At the TASK level, W_Ga + H near the interface of amorphous HfO2 on amorphous InGa3Zn2O8 (5.8 Å into the amorphous InGa3Zn2O8 from interface 1) (remark: one site in one model; the glass itself may hold the carrier; includes a wider rearrangement of the stack; the same calculation in HSE06 missed its lab check) shows an E(+4/+3) − E_V, with E_V of amorphous InGa3Zn2O8 of 2.19 eV.

At the TASK level, oxygen vacancy near the a-Al2O3/a-InGa3Zn2O8 interface (1.2 Å into the amorphous Al2O3 from interface 2, at a site bonded to 3 Al) (remark: one site in one model; one charge is only metastable; a nearby site is lower; a lower state of another sort isn't counted; not converged with the cell's size; a lower structure may be missing; the same calculation in HSE06 missed its lab check) shows an E(+2/0) − E_V, with E_V of amorphous InGa3Zn2O8 of 3.52 eV.